Computed values

DFT (PBE) predicts that Sb substituting for Nb (site 1 of 2) in NbWCrN3 (P3m1) (25% Sb) has a density of states within about 0.4 eV of the Fermi level of 0.483 states/eV per atom, a spin polarisation near the Fermi level of 18.34 %, a net spin moment of the cell of 6.012 μB and a largest spin moment on one atom of 1.929 μB.